Mo2SSeTe2 [R3m] / r²SCAN+rVV10 (remark: without LO-TO splitting) / highest zone-center phonon frequency: 412 cm⁻¹
VMo4 [R-3m] / DFT-PBEsol (remark: without LO-TO splitting) / highest zone-center phonon frequency: 272 cm⁻¹
NiAs-type SnCu, +2% equibiaxial strain in (0001) / HISS (remark: without LO-TO splitting) / highest zone-center phonon frequency: 234 cm⁻¹
ZrTi4VN6 [R3, No. 146] / PET-OMat-S (machine-learned potential) (remark: without LO-TO splitting) / highest zone-center phonon frequency: 681 cm⁻¹
GeNbSi2C3Sn [Cm, No. 8], lattice fixed to that of GePbSi2C3Sn / DFT-PBEsol (remark: without LO-TO splitting) / highest zone-center phonon frequency: 636 cm⁻¹
Zn5S3Te2 [C2, No. 5], uniaxially strained by +3% along [010] / Stillinger-Weber (force field) (remark: without LO-TO splitting) / highest zone-center phonon frequency: 436 cm⁻¹
Fe5Ni [P4/mmm], -1.5% uniaxial strain along [001] / PET-OMat-S (machine-learned potential) (remark: not the ground state; without LO-TO splitting) / highest zone-center phonon frequency: 309 cm⁻¹
Mg2La2Cu2Si3Ge [C2, No. 5], lattice fixed to that of Mg2La2Ag2Si3Ge / DFT-r2SCAN (remark: without LO-TO splitting) / highest zone-center phonon frequency: 346 cm⁻¹
Rb2In2PbSn [P4mm, No. 99], sheared by +3.6% between the [001] and [110] axes / DFT-HSE06 (remark: without LO-TO splitting) / highest zone-center phonon frequency: 139 cm⁻¹
Co2RuSi2 [I4/mmm, No. 139], +2% equibiaxial strain in (001) / DFT-r2SCAN (remark: without LO-TO splitting) / highest zone-center phonon frequency: 542 cm⁻¹
Sr2Cu [Fm-3m, No. 225] / DFT-PBEsol (remark: without LO-TO splitting) / highest zone-center phonon frequency: 122 cm⁻¹
NbCoGa2 [P4/mmm, No. 123], uniaxially strained by -2% along [100] / DFT-r2SCAN (remark: without LO-TO splitting) / highest zone-center phonon frequency: 256 cm⁻¹
HfScAu8Zn2 [P-1, No. 2] / MACE-MPA-0 (machine-learned potential) (remark: without LO-TO splitting) / highest zone-center phonon frequency: 217 cm⁻¹
Sc3WRu4 [P4/mmm, No. 123] / SevenNet-0 (machine-learned potential) (remark: without LO-TO splitting) / highest zone-center phonon frequency: 278 cm⁻¹
CaYIr4 [F-43m, No. 216], under biaxial strain of +3% in the (001) plane, other dimensions fixed / DFT-PBEsol (remark: without LO-TO splitting) / highest zone-center phonon frequency: 213 cm⁻¹
half-Heusler ZrCoAs, -1.2% equibiaxial strain in (001) / DFT-r2SCAN (remark: without LO-TO splitting) / highest zone-center phonon frequency: 263 cm⁻¹